Computed values

We ran HSE06 on r2SCAN geometries on a Zn atom (neighbours O at 1.99, 1.99, 2.01, 2.02 and 2.32 Å; nearest metal Zn at 3.02 Å; 2.21 Å from the defect) at interstitial H (charge +1; as a hydroxyl; nearest metals Zn at 2.2 Å, Ga at 2.5 Å, Zn at 2.5 Å, Zn at 2.9 Å and Ga at 3.0 Å) in amorphous Ga-Zn oxide (Ga:Zn = 1:2) (remark: such values missed their lab check; a learned potential made the glass) and found that its QCC C_Q for Zn-67 is -8.1 MHz and its EFG tensor asymmetry is 0.31.
We ran PBE0-D3(BJ) on r2SCAN+rVV10 geometries on the reaction La-O + NH3 → La-NH2 + H-O of one molecule with one La-O bond in La₂Si₂O₇ in the amorphous state (one bond selected for low TS and product energies, r = 2.16 Å, CN(attacked La) = 6 O, CN(leaving O) = 3 La, angles to the bond at the leaving atom 127° and 138°) (remark: not checked against measurements; a learned potential made the glass; the search is unsure in glasses with a metal) and found that its encounter complex energy relative to the infinitely separated molecule and glass is -1.15 eV.
When Ge diffusing interstitially in Ta₅N₆ (P6₃/mcm, no. 193) is calculated with DFT (r2SCAN) (remark: not checked against measurements; the ideal crystal is unstable in this method; a lower path may be missing; may be a little too low, as the path may rely on the cell's periodic images), the in-plane migration barrier, (001) plane is 3.05 eV, the upper limit on the migration energy for diffusion in all three dimensions is 6.72 eV and the highest saddle-point energy along the Ge diffusion path relative to bulk Ge is 7.95 eV.
When a single Cl adatom on bare CoSi2(111), ending in a Si-Co-Si trilayer is calculated with RPBE (remark: not checked against measurements), the adatom binding energy relative to the free atom (negative = bound) is -2.759 eV.
When an As(Al) center in AlInP₂ (P4̄m2, no. 115) is calculated with hybrid DFT (HSE06), the emission linewidth at 300 K for electron capture by the +1 charge state is 0.27 eV.
We ran PBEsol on r2SCAN geometries on Ge substituting for W in amorphous Ni₅₅W₄₅ (unweighted average over sites) (remark: not checked against measurements; a learned potential made the glass; some hops end in hardly any well; only 1 site gave a value; sites were chosen for an easy hop of the host's atom) and found that its Em (hop into adjacent W vacancy) is 0.12 eV.
When the ligand transfer O* + TaF5 → O-TaF4* + F*, which hands F to a top Hf atom (originally bonded to 6 O) on adsorbate-free m-HfO₂(1̄11) (1.31 nm² surface cell) is calculated with transition-state theory on r2SCAN+rVV10 (remark: not checked against measurements; a higher saddle may lie on the way), the base-10 logarithm of the forward rate constant in s⁻¹ at 150 °C, with the adsorbed state as the initial state is 4.8, the base-10 logarithm of the forward rate constant in s⁻¹ at 250 °C, with the adsorbed state as the initial state is 6.1 and the base-10 logarithm of the forward rate constant in s⁻¹ at 350 °C, with the adsorbed state as the initial state is 7.0.
When a Si vacancy near the interface of nitridated SiO₂ with the polar faces of 4H-SiC (1.3 Å into the 4H-SiC from interface 2, the C face, (000-1), of 4H-SiC against nitrided SiO2, at a site bonded to 2 C + 2 N) is calculated with HISS (remark: one site in one model; a metastable level in HSE06; the defect moves or rebonds away from this site; includes a wider rearrangement of the stack; not converged with the cell's size; the same calculation in HSE06 missed its lab check), the position of the +2/+1 charge transition level relative to the valence-band maximum of 4H-SiC is 1.86 eV and the position of the +1/0 charge transition level relative to the valence-band maximum of 4H-SiC is 1.82 eV.
When an isolated Co adatom on Al(111) with 25% Zn in the top layer is calculated with transition-state theory on PBEsol with r2SCAN+rVV10's prefactor (remark: not checked against measurements; a lower site may have been missed; the adatom is metastable, as it's lower once it enters or rearranges the surface; functionals disagree on its spin; the added element's arrangement is assumed), the jump rate per path along the easiest diffusion direction at 25 °C is 520000 s⁻¹, the jump rate per path along the easiest diffusion direction at 100 °C is 1.3e+07 s⁻¹, the jump rate per path along the easiest diffusion direction at 250 °C is 5e+08 s⁻¹ and the jump rate per path along the easiest diffusion direction at 400 °C is 3.8e+09 s⁻¹.
We ran ωB97M-V//ωB97X-D3(BJ) on the gas-phase oxidative addition Ir(acac)(cod) + N2H4 → Ir(acac)(NH2)2(cod) (acac: acetylacetonate, cod: 1,5-cyclooctadiene) (remark: spin-contaminated) and found that its Eckart tunnelling correction κ for the highest-energy TS at 100 °C is 1.5, its Eckart tunnelling correction κ for the highest-energy TS at 200 °C is 1.3, its Eckart tunnelling correction κ for the highest-energy TS at 300 °C is 1.2 and its Eckart tunnelling correction κ for the highest-energy TS at 400 °C is 1.1.
We ran r2SCAN+rVV10 on the band of the rock of GeH3 bonded to Si (mixed with the motion of the slab's own bonds; 2 modes per cell) at the reacting site after the step Ge2H6(g) → GeH3* + GeH3* (at the two atoms of one dimer (bare Si and bare Sn)) on Si(001)-(2×1) surface terminated with hydrogen except at the reaction site (cell area 2.4 nm²) (remark: the product may have lower forms) and found that its harmonic wavenumber of the lowest mode in the band is 468 cm⁻¹ and its position of the band's highest-lying mode in the harmonic approximation is 474 cm⁻¹.
We ran ωB97X-D3(BJ) on the protolysis of Al(CH₃CH(CH₃)O)(CH₃)₂ by HBr in the gas phase, giving Al(CH₃)₂Br and CH₃CH(CH₃)OH and found that its d(Al–Br) of the new bond in the first product is 2.27 Å, its Mayer bond order of the first product's new aluminum–bromine bond is 1.12, its Hirshfeld atomic charge of aluminum in product 1 is 0.55 e, its r(H–O) for the bond formed in the second product is 0.96 Å and its H–O Mayer bond order in the second product (new bond) is 0.98.